## Li2AgMnCl6 in P1, #1, selenium substitutional on chlorine (site 5 of 6), with 16.7% selenium
MGGAC results
remark: doubtful: the run may have ended in a false, metastable or unconverged electronic or spin state
total spin moment per cell: 5 μB
maximum local spin moment: 4.037 μB

## Cd5HgS2Te4 in P3m1, #156, arsenic substitutional on tellurium (site 4 of 4), substituted fraction x = 1/12
r²SCAN results
remark: doubtful
total spin moment per cell: 0.384 μB
maximum local spin moment: 0.038 μB